crystal  symmetry  method  remark  bulk modulus K [GPa]
In₂Ga₂AlAs₃Sb₂  Cm  MACE-MPA-0+D3(BJ) (machine-learned potential)  -  57
Pt₂Cu₃  P4/mmm  DFT-PBEsol  -  213
Zr₂FePtSbAs  Cc  MACE-MPA-0 (machine-learned potential)  -  150
LiCuAlGaSe₄  I4̄  DFT-r2SCAN  -  56
MgZn3Se2Te2  Cmm2  PET-OMat-S (machine-learned potential)  -  45
Sr₆NiPt  P312  DFT-PBEsol  -  21
NbRhAs  Pnma  PET-MAD-S 1.6 (machine-learned potential)  -  204
Mg5In2Sn2  C2/m  PET-MAD-S 1.6 (machine-learned potential)  -  44
NbVAu10  C2/m  MACE-MPA-0 (machine-learned potential)  not the ground state  135
Y4Co2Ni6SiGe7  I-42m  PET-OMat-S (machine-learned potential)  -  122
VCo₂Si₃  R3m  PET-OMat-S (machine-learned potential)  -  169
Cs₂TaI₆  Fm3̄m  DFT-PBEsol  -  12
Fe9AlGa2  Immm  PET-OMat-S (machine-learned potential)  -  114
Ti₃CrN₄  R3̄m  DFT-r2SCAN  -  286
Sc₆Sn₂O  P3̄m1  MACE-MPA-0 (machine-learned potential)  -  78
Ti₄AlGeN₂  P6̄m2  DFT-PBEsol  -  174
Cs₂ZnSnTe₄  I4̄2m  DFT-r2SCAN  -  17
Sc₂RuBi  P4/mmm  DFT-PBEsol  -  85
Zr₄Co₃NiBi₄  P4̄3m  DFT-PBEsol  -  130
Cs3RbPd2Se4  Cm  DFT-r2SCAN  -  29
V₄C₃Si  P6₃/mmc  SevenNet-l3i5 (machine-learned potential)  -  246
Sr₂PbF₆  Immm  DFT-PBEsol  -  74
IrIn₂  I4/mcm  DFT-PBEsol  -  115
Na₂SeS  P6₃mc  DFT (LDA)  -  31